elementary step CH3CH(CH3)NCCHN* → CH3C(CH3)NCCHN* + H* at the Co/Si-terminated (100) surface of CoSi by harmonic transition-state theory on rev-vdW-DF2 (remark: this method missed its lab check on barriers) -> log10(k_f/s⁻¹) at 200 °C 3.2, log10(k_f/s⁻¹) at 300 °C 4.9, log10(k_f/s⁻¹) at 400 °C 6.0, log10 k_b (s⁻¹ per site, unit coverages) at 300 °C 8.7
gas-phase dissociation Si(NMe2)(OMe)3⁺ → Si(NMe2)(OMe)2 + OCH3⁺ (rearranged) by ωB97M-V//ωB97X-D3(BJ) (remark: not checked against measurements) -> 0 K dissociation energy 4.77 eV
NH2 adsorbed on Si(100)-(2×1), with one NH2 and one H on each dimer, and every NH2 on the same side of the row, coverage 0.85 per nm², intact by r2SCAN+rVV10 (remark: at best metastable, as a reacted form is lower in r2SCAN+rVV10; a bond of the surface opens) -> surface deformation energy 2.00 eV, adsorbate distortion energy 0.05 eV, interaction energy of the deformed adsorbate and surface -3.85 eV, non-local dispersion part of the adsorption energy -0.11 eV, zero-point vibrational energy difference upon adsorption 0.18 eV, highest normal-mode wavenumber of the adsorbate in the harmonic approximation 3603 cm-1
amorphous Al2O3, one H2 molecule, at one cell's bottleneck, in a ring of 4 Al and 4 O atoms, centred 1.73 Å from the nearest atom of the undisturbed glass, closest contact H to Al 1.83 Å by rev-vdW-DF2 on r2SCAN+rVV10 geometries (remark: not checked against measurements; a learned potential made the glass) -> permeation barrier (highest point on the lowest-barrier path through the glass, relative to the free gas) 2.29 eV, percolation barrier for diffusion through the glass, measured from the deepest site 2.14 eV
clean C54-TiSi2(001), reaction BuPO3H2 → O2P(OH)Bu* + H* (by O-H scission; BuPO3H2 = butylphosphonic acid), 1.57 nm² cell, gas at 10 Pa by transition-state theory on r2SCAN+rVV10 (remark: this method missed its lab check on sticking probabilities; other bonds change too; the slab has a lower form) -> log10 of the backward rate constant (s⁻¹) at 250 °C 7.9
reaction Mo((CH3)3CN)2(N(CH3)2)2(g) + 2 SiHCl3(g) + 3 H2(g) → MoSi2(s) + 2 CH3C(CH2)CH3(g) + 2 CH3NCH2(g) + 6 HCl(g) + 2 NH3(g) by ωB97M(2) with measured sublimation enthalpies and rev-vdW-DF2's formation energy of the solid (remark: the same calculation in ωB97M-V missed its lab check) -> enthalpy change of the reaction at 298 K 4.56 eV
NH2/NH-terminated amorphous Si3N4 (4.3 NH2/nm², 4.3 NH/nm²), reaction [C5H7O2]* + TiCl4 → Cl* + [C5H7O2]TiCl3 at a full inhibitor layer of acetylacetone (enol) (bound by Hacac + NH2* → C5H7O2* + NH3; 3.4 per nm²), 1.16 nm² cell by optB88-vdW//r2SCAN+rVV10 (remark: not checked against measurements; its edge-sharing tetrahedra may be unusually reactive; one patch of a glass that a learned potential made; the slab has a lower form) -> ΔE_rxn (separated reactants → adsorbed products) -1.32 eV, overall reaction energy, separated reactants to separated products -0.11 eV
amorphous In-Ga-Zn oxide (In:Ga:Zn = 2:1:1), O atom (bonded to 3 In and 1 Ga; 3.58 Å from the defect) at interstitial H (charge -1; as a hydroxyl; nearest metals In at 2.7 Å, In at 2.8 Å, In at 2.9 Å, Ga at 2.9 Å and Ga at 2.9 Å) by r2SCAN (remark: such values missed their lab check; a learned potential made the glass; metals trap two of the electrons, and in HSE06 such forms are almost never as stable as charge +1; includes a lasting rearrangement of the glass) -> ¹⁷O QCC (C_Q) 1.96 MHz, η (EFG) 0.27